First-principles data

Calculations on Lu3AlO6 (R-3, No. 148) with r²SCAN yield an E_form of -3.7 eV atom⁻¹.

Calculations on In2Ga4O9 (C2/m, No. 12) with an optimally tuned hybrid (PBE-based, with a spin-orbit correction) yield an offset of the lowest direct gap above the band gap, calculated with the optimally tuned hybrid of 0.01 eV.